First-principles data

Task: estimate the RPA@r²SCAN result for Ir5Pt in P4/mmm, No. 123.
Answer: formation energy per atom 0.0 eV atom⁻¹

Q: What does PET-OMat-S (machine-learned potential) give for Al8PAs5Sb2 in R3m, No. 160 (biaxial ε_∥ = -1%, (11-20) plane)?
A: The strain-induced change in total energy is 2.141 meV/atom and the average in-plane normal stress (+ tensile, − compressive) is -1.371 GPa.

Task: estimate the HSE12s result for L12 trinickel aluminide (+1.6% axial strain in the [111] direction).
Answer: net magnetic moment μ 0.6 μB/atom
In the lab, unstrained Ni3Al (Pm-3m) shows a saturation moment per atom of 0.0563 μB (magnetization measurement).

Q: What does DFT-PBEsol give for Co2AgAl4 in R-3m, No. 166 (ferromagnetic (11-20) planes stacked antiferromagnetically)?
A: The V/N is 14 Å³/atom.

Task: estimate the SevenNet-l3i5 (machine-learned potential) result for Ba3HfMn2O9 in P3m1.
Answer: V/N 13 Å³/atom

Task: estimate the DFT-PBEsol result for CdSnSTe in R3m, No. 160 (at the lattice parameters of PbSnSTe).
Answer: density of states within about 0.2 eV of the Fermi energy 0.087 states/eV per atom

Q: What does rev-vdW-DF2 give for Ta4MoTe10 in R3m?
A: The density of states within about 0.4 eV of the Fermi energy is 0.582 states/eV per atom.

Q: What does DFT-r2SCAN give for Cs5AuAs2 in R-3m, No. 166?
A: The elastic modulus C33 is 39.75 GPa, the elastic modulus C44 is 3.17 GPa, the VRH Poisson's ratio is 0.342, the aggregate compressional wave velocity V_P is 2.198 km s⁻¹, the transverse elastic wave velocity in the polycrystal is 1.078 km s⁻¹ and the Debye temperature (elastic) is 105.0 K.